DFT results

rhombohedral PmMo3B4O12 in R32, No. 155
functional: r2SCAN+U
hole effective mass in the ab plane: 9.3 m_e
hole effective mass along [001]: 17 m_e

tetragonal Cu3Ca6N5 in P42mc, No. 105
functional: r2SCAN
hole effective mass in the ab plane: 8.0 m_e
hole effective mass along [001]: 4.1 m_e

BaSr3Co4O12 in P1
functional: r2SCAN+U
effective hole mass along a direction 7° from the a axis: 5.7 m_e
effective mass of holes at an angle of 8° to [011]: 7.1 m_e
effective mass of holes at an angle of 30° to [01−1]: 13 m_e

C12H12CoN4O4 in C2/c
functional: r2SCAN+rVV10
hole eff. mass (b direction): 44 m_e
effective mass of holes at 4° to the bc-plane normal: 48 m_e